Computed values

m-HfO2, Nb–La complex (Nb_Hf–La_Hf), charge +1, spin 1/2, about C1 symmetry, nucleus: O with 2 Hf at 2.04 to 2.09 Å, 1 O at 2.09 Å and 1 La at 2.35 Å, 2.09 Å from the atom with the most spin
functional: hybrid DFT (HSE06)
isotropic ¹⁷O hyperfine constant A_iso: -57.9 MHz
axial component of the ¹⁷O hyperfine tensor, (A∥ − A_iso)/2: -77.9 MHz
¹⁷O CQ: -7.70 MHz
ηQ: 0.34
∫(ρ↑ − ρ↓) dV over the atom's Voronoi cell: 0.468 electrons
atomic s spin population ρs (PAW sphere): 0.010 electrons

m-ZrO2, Si–N complex (Si_Zr–N_O), charge 0, spin 1/2, on the O site with 4 Zr at a mean 2.21 Å, about C1 symmetry, nucleus: O with 3 Zr at 2.07 to 2.17 Å, 2.41 Å from the atom with the most spin
functional: DD-PBE0 on HSE06 geometries
remark: this charge is never the stable one
isotropic ¹⁷O hyperfine constant A_iso: -44.7 MHz
axial component of the ¹⁷O hyperfine tensor, (A∥ − A_iso)/2: -23.5 MHz
¹⁷O CQ: -1.10 MHz
∫(ρ↑ − ρ↓) dV over the atom's Voronoi cell: 0.140 electrons

sapphire (Al2O3), Zn–Zn complex (Zn_Al–Zn_Al), charge 0, spin 1, about Ci symmetry, nucleus: O with 3 Al at 1.85 to 1.93 Å and 1 Zn at 2.10 Å, 2.51 Å from the atom with the most spin, mean of 2 alike
functional: PBEsol on HSE06 geometries
remark: HSE06, which gave the structure, may spread the hole too far
isotropic ¹⁷O hyperfine constant A_iso: -5.96 MHz
axial component of the ¹⁷O hyperfine tensor, (A∥ − A_iso)/2: -5.93 MHz
¹⁷O CQ: 2.30 MHz
∫(ρ↑ − ρ↓) dV over the atom's Voronoi cell: 0.098 electrons